First-principles data

HSE06 on r2SCAN geometries gives the recoil ejection of Al from the surface of bare α-Al2O3(0001) (kick 25° from the outward normal at a random open azimuth to the Al atom, which has 3 Al-O bonds to the surface and is outermost, 1.37 nm² cell at 0 K) (remark: not checked against measurements) an unrelaxed removal energy of neutral Al (all atoms fixed) of 14.15 eV. r2SCAN+rVV10 predicts that the reaction Si-O + NH3 → Si-NH2 + H-O of one molecule with one Si-O bond in phosphorus-doped oxide (PSG) with 1 P per 8 Si (Si₃₂P₄O₇₄ cell) (at one 1.61 Å bond picked as typical, with the attacked Si bonded to 4 O, and the leaving O to 2 Si at an angle of 156° to the bond, before the molecule comes) (remark: the glass is a bond-switching model) has a net Bader charge of the silicon atom under attack of 3.28 e and an AIM charge on the departing oxygen atom of -1.64 e. transition-state theory on optB88-vdW//r2SCAN+rVV10 predicts that the reaction HfCp2Me2 → Hf(C5H5)2Me* + Me* (HfCp2Me2 = bis(cyclopentadienyl)dimethylhafnium) at a full inhibitor layer of 3-hexyne (bound by hexyne → C6H9* + ½ H2; 3.4 per nm²) on bare W(110) (1.48 nm² cell, gas at 10 Pa) (remark: not checked against measurements; with estimated vibrations) has a k_B T² d ln k/dT for the reaction from the adsorbed state at 250 °C of 2.84 eV, a lg(k/s⁻¹) for the reaction starting from the adsorbed state, 250 °C of -17.4 and a log10 of the reactive sticking probability at 250 °C of -29.1. transition-state theory on optB88-vdW//r2SCAN+rVV10 (no better than guessing on published processes) predicts that the initial uptake of tricarbonyl(trimethylenemethane)ruthenium after the inhibitor acetic acid (100 Pa; a layer with a one-molecule gap in each cell wherever it stays) on bare Ru(0001) versus β-Si3N4(0001) with 6.0 OH and 6.0 NH per nm² (precursor at 10 Pa) (remark: r2SCAN+rVV10 missed its lab check on sticking probabilities; first steps on ideal surfaces, not a film's selectivity; the slab has a lower form; this approach missed its lab check on selectivity; uptake on Ru(0001) is rough; uptake on hydroxylated Si3N4 may be too low) has a log10(rate on Ru(0001) / rate on hydroxylated Si₃N₄) at 150 °C of -12.6. ωB97X-D3(BJ) gives gaseous Ge(O)H (name: hydridooxogermanium) a r(Ge-O) of 1.647 Å, a r(Ge-H) of 1.591 Å and a H–Ge–O valence angle of 114 °. HSE06 ΔSCF on r2SCAN geometries gives a Ga atom (neighbours O at 1.84, 1.84 and 1.87 Å; H at 1.55 Å; nearest metal Ga at 3.11 Å; 1.55 Å from the defect) at interstitial H (charge -1; as H on metal; nearest metals Ga at 1.5 Å, In at 1.9 Å, In at 3.1 Å, Ga at 3.2 Å and Ga at 3.2 Å) in amorphous In-Ga oxide (In:Ga = 1:1) (remark: not checked against measurements; a learned potential made the glass; usually not the lowest form at this charge; without the cell's charged background, about 0.2 eV higher per unit of positive charge) a Ga 2p binding energy relative to the average for gallium in the defect-free film of -0.27 eV. rev-vdW-DF2 gives chain-C6 adsorbed on Ru(0001) (chain-C6: a chain of bare carbon atoms) (remark: this method missed its lab check) a formation energy relative to CH₄(g) and H₂(g) of 9.03 eV. DFT-r2SCAN gives Ga₀.₇₅Sc₀.₂₅N (wurtzite), Lu content 2.08% of cation sites (stress-free, one quasi-random Ga35Sc12LuN48 cell) (remark: not checked against measurements) an open-circuit longitudinal sound velocity along the c axis of 7.18 km s⁻¹. a collision-limit estimate on ωB97M(2)//PBE0-D3(BJ) with Lindemann falloff gives the gas-phase reaction Rh(MeCp)(chd) → Rh(cyclo[CH2CHCHCHCHCH])(MeCp) + H (chd: 1,3-cyclohexadiene) (remark: not checked against measurements) a decadic logarithm of the maximum rate coefficient in s⁻¹ at 300 °C in 100 Pa of N₂ of -14.9. r2SCAN+rVV10//PBE0-D3(BJ) gives the gas-phase reaction Mo(N(CH3)2)4 → Mo(N(CH3)2)3(CH3N) + CH3 (remark: not checked against measurements) a heat of reaction, ΔH, at 298 K of 141.8 kJ/mol. DFT-HSE06 predicts that an Ga3≡N• dangling bond near the HfO₂/GaN(0001) interface (1.3 Å into the GaN from interface 2, the N face, (000-1), of GaN against HfO2) (remark: one site in one model; shallow levels aren't counted; the defect moves or rebonds away from this site) has a q(E_F = E_VBM), GaN of 1 e and a charge state with the lowest formation energy for E_F at the CBM of GaN of -1 e. r2SCAN+rVV10 predicts that the reaction Si-Si + H2 → Si-H + H-Si of one molecule with one Si-Si bond in a-Si:H with 10 at.% H (H₁₂Si₁₀₈ model) (at one 2.37 Å bond picked for a low transition state, with the attacked Si bonded to 4 Si, and the leaving Si to 4 Si at angles of 84°, 121° and 131° to the bond) (remark: this method missed its lab check on reaction energies; a learned potential made the glass; some cells of the glass have a lower form) has a reaction Gibbs energy at 25 °C and 1 bar partial pressure of each gas of 0.69 eV, a reaction Gibbs energy at 400 °C and 1 bar partial pressure of each gas of 1.18 eV and a reaction Gibbs energy at 900 °C and 1 bar partial pressure of each gas of 1.82 eV. ωB97M-V//ωB97X-D3(BJ) gives gaseous SiCl⁻ (anion of: chlorosilylidyne radical) a spin degeneracy of the electronic ground state of 3. r2SCAN on HSE06 geometries gives C_B in h-boron nitride [P6₃/mmc, no. 194] (at the measured lattice, charge 0, spin 1/2, about C3v symmetry, nucleus: N with 3 B at 1.44 to 1.45 Å, 2.89 Å from the atom with the most spin, mean of 3 alike) a ¹⁴N NQCC of -0.10 MHz and a N↑ − N↓ in the atom's Voronoi cell of 0.011 electrons. r2SCAN + T-matrix predicts that Hf_C in zincblende silicon carbide (charge +2, Hf relaxed off the site, like an interstitial beside a vacancy) (remark: not checked against measurements; the defect's scattering is probably a little low; a weak resonance can come from the cell's size) has a phonon frequency at the scattering resonance of 3.8 THz. B2GP-PLYP-D3(BJ)//ωB97X-D3(BJ) predicts that the gas-phase ion-pair dissociation e⁻ + AsCl₂Br → AsCl₂⁺ + Br⁻ + e⁻ (remark: not checked against measurements) has a thermochemical threshold at 0 K of 7.93 eV. r2SCAN + harmonic transition-state theory gives an additional Cl atom in a-TaN (mean over cells, no tunneling) (remark: not checked against measurements; an unconverged hop may be higher; a most stable site has a host atom moved to another place, and a lower one may have been missed; the glass itself settled at a site, which makes this unsure; the glass itself settled at a saddle, which makes this unsure; mostly host atoms move at a saddle, so the prefactor is poor; leaves out a cell with no converged saddle; for H in metallic glasses such barriers are mostly above the measured ones; a learned potential made the glass; may be off by several orders of magnitude) a log₁₀[D(25 °C)/(m²/s)] of -85.7, a log₁₀[D(100 °C)/(m²/s)] of -69.9 and a log₁₀[D(400 °C)/(m²/s)] of -41.8. HSE06 on r2SCAN+rVV10 geometries gives wurtzite AlN with Be on 8.33% of the cation sites and O on 8.33% of the anion sites (stress-free, one quasi-random Al44Be4N44O4 cell, uniform polarization reversal through the layered hexagonal structure) (remark: not checked against measurements) a polarization switching barrier of 220.1 meV per formula unit. r2SCAN+rVV10 predicts that a rutile cell of 8 TiO₂ formula units with 2 Ti replaced with Al and 1 O atom removed (lowest arrangement found, (101) film strained 50% of the way to the lattice of RuO2, space group P1, the ideal rutile cell's axes) (remark: this method missed its lab check; r2SCAN+rVV10 missed a lab check of how strain shifts anatase's soft mode; undoped rutile TiO2 comes out much too soft) has a frequency of the a-polarised soft phonon of 276 1/cm, a soft TO mode frequency for E ∥ b of 276 1/cm, a frequency of the c-polarised soft phonon of 130 1/cm, a soft-mode fraction of the ionic dielectric tensor component ε_ion,aa of 0.16, a fractional soft-mode contribution to ε_ion along b of 0.15 and a proportion of the ionic dielectric response along c arising from the soft phonon of 0.20. HSE06 on r2SCAN geometries predicts that a Ga atom (bonded to 4 O; 2.55 Å from the defect) (the lower in coupling of 2 such) at interstitial H (charge +1; as a hydroxyl; nearest metals Ga at 2.5 Å, Ga at 2.5 Å, In at 2.6 Å, Ga at 2.9 Å and Ga at 3.3 Å) in a-In–Ga–Zn–O with cation ratio In:Ga:Zn = 1:2:1 (remark: such values missed their lab check; a learned potential made the glass) has a NQCC C_Q for Ga-71 of -17.7 MHz. r2SCAN+rVV10 predicts that Al₀.₈₃Sc₀.₁₇N with 2.08% cation-site Gd doping in the layered-hexagonal (h-BN-type) phase, layers held planar (stress-free, one quasi-random Al39Sc8GdN48 cell) has an effective coordination number of nitrogen of 4.6 and an average first-shell bond length of N of 1.985 Å. DFT-r2SCAN gives ScCuSi [Pnma, no. 62] (r2SCAN structure, axes b < a < c) a resistivity–mean free path product for transport along a, constant-λ approximation of 54.5 ×10⁻¹⁶ Ω m², a ρ₀λ product along b (constant mean free path approximation) of 28.8 ×10⁻¹⁶ Ω m², a ρλ along the c axis at constant λ of 28.7 ×10⁻¹⁶ Ω m² and a ρ_0λ from the directionally averaged conductivity in the constant-mean-free-path approximation of 34.1 ×10⁻¹⁶ Ω m². transition-state theory on r2SCAN+rVV10 predicts that the reaction O-[C5H13O2Si]* + Hf(MeCp)2Me(OMe) → O-Hf(MeCp)2(OMe)* + [C5H13O2Si]Me (Hf(MeCp)2Me(OMe) = methoxo(methyl)bis(methylcyclopentadienyl)hafnium) at a full inhibitor layer of trimethoxy(propyl)silane (bound by Si(nPr)(OMe)3 + H* → SiC5H13O2* + CH4O; 2.8 per nm²), less one molecule per cell, on amorphous SiO2 with 4.1 OH per nm² (1.45 nm² cell, gas at 10 Pa) (remark: not checked against measurements; a spectator ligand has slipped on or left its metal; an unconfirmed saddle; one patch of a glass that a learned potential made; the separated products may be too high; the slab has a lower form; with estimated vibrations) has a base-10 logarithm of the per-site net rate in s⁻¹ at 150 °C, assuming no competing reactions of -22.2, a base-10 logarithm of the per-site net rate in s⁻¹ at 250 °C, assuming no competing reactions of -18.6 and a base-10 logarithm of the per-site net rate in s⁻¹ at 350 °C, assuming no competing reactions of -16.0. rev-vdW-DF2 predicts that a 3-atom Pd nanocluster on the CH₃-capped Si(111) surface, one CH₃ per top Si atom (lowest form found, unreacted with the surface) (remark: the same calculation in r2SCAN+rVV10 missed its lab check; rests on an intact structure that is metastable against reacting with the surface) has an E_form per atom (vs. bulk metal) of 2.32 eV and a binding energy per atom relative to free atoms (positive = bound) of 1.70 eV.